- Si6Ge5Sn (space group Pm, No. 6): r2SCAN length of lattice vector a 6.898 angstrom, lattice parameter b 3.981 angstrom, c lattice constant 9.737 angstrom
- VNbO4 (space group Pmma), W substituting for Nb, 1 in 4: r2SCAN length of lattice vector a 3.940 angstrom, lattice parameter b 6.248 angstrom, c lattice constant 8.686 angstrom, mean distance between the dopant and its 5 nearest neighbours 1.928 angstrom, ΔV/V (per-atom volumes) -0.384 %
- MgCd2Se3 (space group P1, No. 1), Bi_Se defect (site 1 of 6), 1 in every 12 substituted: r2SCAN length of lattice vector a 4.328 angstrom, lattice parameter b 7.423 angstrom, c lattice constant 11.54 angstrom, mean distance between the dopant and its 4 nearest neighbours 2.833 angstrom, ΔV/V (per-atom volumes) 2.535 %
- Zr2VCN2 (space group P3m1, No. 156): r2SCAN length of lattice vector a 3.194 angstrom, c lattice constant 7.601 angstrom
- GeSiC3 (space group Cm, No. 8): r2SCAN length of lattice vector a 10.36 angstrom, lattice parameter b 2.869 angstrom, c lattice constant 7.647 angstrom
- MgAl2O4 (space group Cmcm, No. 63), Ta_Al defect, 1 in every 12 substituted: r2SCAN length of lattice vector a 2.821 angstrom, lattice parameter b 9.231 angstrom, c lattice constant 9.457 angstrom, mean distance between the dopant and its 6 nearest neighbours 2.095 angstrom, ΔV/V (per-atom volumes) 3.253 %
- Ga3Al2PAs4 (space group P1), S substituting for As (site 4 of 4), 1 in 12: r2SCAN length of lattice vector a 3.967 angstrom, lattice parameter b 5.635 angstrom, c lattice constant 10.54 angstrom, mean distance between the dopant and its 4 nearest neighbours 2.473 angstrom, ΔV/V (per-atom volumes) -0.057 %
- LiBa2CuP2 (space group P-6m2, No. 187), Zn_Li defect, 1 in every 4 substituted: r2SCAN length of lattice vector a 4.279 angstrom, c lattice constant 9.179 angstrom, mean distance between the dopant and its 3 nearest neighbours 2.409 angstrom, ΔV/V (per-atom volumes) -0.431 %
- La4YSe5 (space group I4/mmm), P substituting for Se (next to 6 La), 1 in 25: r2SCAN length of lattice vector a 4.274 angstrom, c lattice constant 30.18 angstrom, mean distance between the dopant and its 6 nearest neighbours 2.932 angstrom, ΔV/V (per-atom volumes) -0.106 %
- TiZrTaSe6, Sn substituting for Ti in a sheet, 1 in 4: r2SCAN length of lattice vector a 6.386 angstrom, vertical height h between the lowest and highest atoms 3.139 angstrom, mean distance between the dopant and its 6 nearest neighbours 2.758 angstrom, relative change in area per atom 3.305 %
- CTa2, (11-20) film, ≈8-Å-thick layer: PBEsol length of lattice vector a 4.924 angstrom, lattice parameter b 5.365 angstrom, mean nearest-neighbor separation 2.119 angstrom, vertical height h between the lowest and highest atoms 6.081 angstrom
- enargite-type Cu3PSe4, Ir_Cu defect (site 1 of 2), 1 in every 12 substituted: r2SCAN length of lattice vector a 7.779 angstrom, lattice parameter b 6.605 angstrom, c lattice constant 6.426 angstrom, mean distance between the dopant and its 4 nearest neighbours 2.376 angstrom, ΔV/V (per-atom volumes) 1.160 %